{"formula": "anatase titania", "sg": "I41/amd", "case": "N incorporated on the O sublattice, spin-polarized, total moment 0 μB at charge state +1 and 1 μB at charge state 0, not the lowest-energy structure but a metastable one at charge state +1", "xc": "HISS", "remark": "one charge is never the lowest (negative U); a lower electronic state was found; the host itself traps this carrier about as well; this method missed its lab check", "transition level above valence band (+1/0) [eV]": 0.98, "transition level below conduction band (+1/0) [eV]": 3.48}
{"formula": "face-centered cubic platinum", "case": "Pt-vacancy-assisted migration of Pt-site Au, path: the lowest for long-range travel", "xc": "DFT (PBEsol)", "remark": "a rival form or path lies close; this method missed its lab check", "migration volume (positive if pressure raises the barrier) [Å³]": 2.5, "slope of the migration barrier with tensile biaxial strain in the (111) plane (minimum over orientations) [meV/%]": -57, "slope of the migration barrier with tensile biaxial strain in the (111) plane (maximum over orientations) [meV/%]": -12, "slope of the migration barrier with tensile strain under uniaxial stress along [100] (minimum over orientations) [meV/%]": -101, "slope of the migration barrier with tensile strain under uniaxial stress along [100] (maximum over orientations) [meV/%]": 50}
{"formula": "cubic Y2O3", "sg": "Ia-3", "case": "Al on Y's site next to Ge on Y's site, charge 0, spin 1/2, on the Y site with 6 O at a mean 2.28 Å and the Y site with 6 O at a mean 2.28 Å, about C1 symmetry, nucleus: Ge with 3 O at 1.82 to 1.89 Å, part of the defect and with the most spin", "xc": "PBEsol on HSE06 geometries", "remark": "this charge is never the stable one; the isotropic part lacks core polarization", "isotropic ⁷³Ge hyperfine coupling a [MHz]": -742, "axial ⁷³Ge hyperfine coupling b (A∥ = a + 2b) [MHz]": -13.6}
{"formula": "zinc-blende gallium(III) phosphide", "sg": "F-43m", "case": "complex of a missing Ga atom and Si incorporated on the Ga sublattice, charge -2, Cs symmetry, atom: the defect's Si, with 4 P as neighbours", "xc": "r2SCAN meta-GGA", "single-atom (Einstein) wavenumber (stiffest axis, with all other atoms held) [cm-1]": 388, "single-atom (Einstein) wavenumber (middle axis, with all other atoms held) [cm-1]": 352, "single-atom (Einstein) wavenumber (softest axis, with all other atoms held) [cm-1]": 351}